DFT results

| Crystal | Symmetry | Case | Method | Average DOS within approximately ±0.4 eV of the Fermi level [states/eV per atom] |
|---|---|---|---|---|
| hexagonal ReB<sub>2</sub> | P6<sub>3</sub>/mmc, hexagonal | Mo<sub>Re</sub> center, 12.5% Mo | optB88-vdW | 0.240 |
| ThSbTe | P4/nmm, tetragonal | neutral Te<sub>Th</sub> center, 24-atom cell | r2SCAN | 0.402 |